Calculated properties

* an O vacancy near the interface of Si4O5N2 on Si(001), 4.7 Å into the amorphous Si4O5N2 from interface 1, at a site bonded to 2 Si: HSE06 (remark: one site in one model; the defect moves or rebonds away from this site) spin-only total magnetic moment of the supercell, charge state +2 0.00 Bohr magnetons, closest Si–Si distance across the vacancy at charge +2 4.60 Å
* (0001)-oriented wurtzite Al0.67Sc0.33N between short-circuited titanium-terminated TiN(111) electrodes, 8 cation planes thick, ordered alloy with zigzag chains of the rarer cation, rock-salt TiN strained to fit the film, abrupt single-domain model, with 2/3 N added for each outermost cation at its top interface, polarized away from the top interface, at the interface that the polarization points away from: r2SCAN+rVV10 (remark: not checked against measurements; the electrode is strained by up to 5.6%; an electrode reconstructed) N_contacts/A for Sc(film)–Ti(electrode) 3.6 per nm², length of the shortest contact between scandium in the film and titanium in the electrode 3.04 Å, average Sc(film)–Ti(electrode) contact distance 3.04 Å
* the aqueous cleavage of the Sn-O bond of Sn(OH)3-OSn(OH)3 (a cluster model of SnO2) by F⁻, 1 further explicit water, etchant at 1 mol/L, a path on which the metal first binds the new group: ωB97M-V/SMD//B3LYP-D4 (remark: this method missed its lab check; in ωB97M-V/SMD it lies below a neighboring minimum, so is no barrier from that side; includes the metal's uptake of water; the metal may hold too few waters; with so few waters the separated reactants lie too high, so the etchant seems too reactive; forms with a further bridge, which can be much lower, were left out) Gibbs energy of activation for TS1 measured from the separated reactants (Sn-F formation and H transfer, 25 °C) -52.9 kJ mol⁻¹
* otherwise H-covered Si(110), band of the Sb-H stretch of SbH2 bonded to Si (2 modes per cell) at the reacting site after the step SbH3(g) → SbH2* + H* (at two bonded surface atoms (bare Si and bare Si)), 1.3 nm² cell: rev-vdW-DF2 (remark: the product may have lower forms) average bond length for the stretching mode 1.744 Å
* amorphous InGaZnO4 (cooled at 270 K/ps), 96 O atoms, defect-free, quenched sample 5: r2SCAN (remark: not checked against measurements; a learned potential made the glass) mean initial-state O 1s BE shift of the 6 atoms with 3 Ga nearest neighbors (vs. the overall O mean) 0.35 eV, average initial-state O 1s binding energy shift of the 4 atoms bonded to 1 Ga and 3 Zn, relative to the average over all O atoms -0.16 eV, average initial-state O 1s binding energy shift of the 6 atoms bonded to 2 In and 1 Ga, relative to the average over all O atoms -0.02 eV, average initial-state O 1s binding energy shift of the 4 atoms bonded to 2 In and 2 Ga, relative to the average over all O atoms 0.23 eV, average initial-state O 1s XPS chemical shift from the overall mean binding energy for the 7 atoms coordinated to 2 In, 1 Ga and 1 Zn 0.19 eV, average initial-state O 1s binding energy shift of the 8 atoms bonded to 2 In and 1 Zn, relative to the average over all O atoms -0.37 eV
* trisilylamine adsorbed on α-quartz SiO2(0001) with 9.7 geminal silanols per nm², adsorbed without dissociation, 0.70/nm²: RPBE-D3//r2SCAN+rVV10 (remark: the same calculation in r2SCAN+rVV10 missed its lab check) ΔE_ads (negative means binding) -0.42 eV
* interstitial B at the Σ5 (310)[001] symmetric tilt grain boundary in fluorite CoSi2, most favorable interstitial site, 1 solute per 0.89 nm² of boundary: r2SCAN (remark: not checked against measurements) solute segregation energy from a bulk interstitial position in CoSi2 (negative for binding) -2.69 eV
* Ti(N(CH3)2)2(NH2)Cp adsorbed on N/Ti-terminated TiN(100): optB88-vdW//rev-vdW-DF2 (remark: the same calculation in rev-vdW-DF2 missed its lab check; some starts fell apart, so it may be short-lived) reaction energy to form it from solid titanium and gaseous CH4, NH3 and H2 4.72 eV